Computed values

DFT-PBE gives a neutral Sn interstitial in SiSn (P3m1) (36-atom cell, Si-rich) (remark: doubtful) a formation enthalpy of 2.09 eV. WC gives HfNb2CN2 (P-3m1) a D(E) averaged from about 0.4 eV below to about 0.4 eV above EF of 0.366 states/eV per atom. DFT-PBE gives Mn substituting for Ni in rammelsbergite (NiAs2) (Pnnm) (12.5% Mn) a D(E) averaged from about 0.4 eV below to about 0.4 eV above EF of 0.325 states/eV per atom, a spin polarization near the Fermi level of -3.44 %, a total spin moment per cell of 0.999 Bohr magnetons and a maximum atom-resolved spin moment of 1.442 Bohr magnetons. DFT-HSE06 predicts that As substituting for S (As_S) in Zn2SSe (P3m1) (under +1% of biaxial strain in the (0001) plane, 1 in 9) (remark: doubtful) has a total spin moment per cell of 1 Bohr magnetons. PBE+D2 predicts that a (11-20) slab of yttrium monotelluride (YTe) (P63/mmc) (10.6 Å film) has a D(E) averaged from about 0.2 eV below to about 0.2 eV above EF of 0.789 states/eV per atom. DFT (LDA) gives L12 Ni3Pt a calculated E_gap of 0.00 eV. CHGNet 0.3.0 (machine-learned potential) gives a (110) slab of L10 NiFe (10.7 Å film) a γ_surf of 1.35 J/m². MACE-MPA-0 (machine-learned potential) predicts that a neutral Ti-on-Zr antisite defect (Ti_Zr) in ZrTiSi4 (Amm2) (30-atom cell, from the pure elements) has a formation enthalpy of 0.39 eV.